NbV2Si6 [C222, No. 21] | rev-vdW-DF2 (remark: doubtful: it includes the strain energy of another functional's geometry) | E_f: -0.41 eV per atom
ordered Ta0.5Nb2.5Ru [I4/mmm, No. 139] | DFT-LDA (remark: doubtful: it includes the strain energy of another functional's geometry) | formation energy referenced to the P4/mmm phases of Ta3Ru and Nb3Ru: 6.362 meV per atom
Zr4N2TeSe [P-6m2, No. 187] | r2SCAN meta-GGA | near-Fermi-level density of states (DOS, window half-width ≈ 0.2 eV): 0.392 states/eV per atom
Rh2AgGe [P4/mmm] | PET-OMat-S (machine-learned potential) | bulk modulus K: 172 GPa